First-principles data

1. Sc4GeBiTe2 (P2/m, No. 10): DFT (r2SCAN) average DOS within approximately ±0.4 eV of the Fermi level 0.374 states/eV per atom, Hill shear modulus 42.53 GPa, VRH-averaged elastic modulus E 105.5 GPa, ν_VRH 0.241, polycrystalline longitudinal elastic wave velocity vl 4.568 km/s, transverse acoustic velocity vT in polycrystalline form 2.669 km/s
2. PtPd12In3 (P4/mmm, No. 123): DFT (r2SCAN) average DOS within approximately ±0.4 eV of the Fermi level 0.891 states/eV per atom
3. HfPd2Te6 (P-3m1), I substituting for Te (site 2 of 3), 1 in 24: BEEF-vdW average DOS within approximately ±0.4 eV of the Fermi level 0.507 states/eV per atom
4. Ba6NiCu (P-31c, No. 163): DFT (r2SCAN) average DOS within approximately ±0.4 eV of the Fermi level 0.939 states/eV per atom